* trigonal Mo2Zn (P-3m1): DFT-PBEsol electrical resistivity at 300 K 12 μΩ cm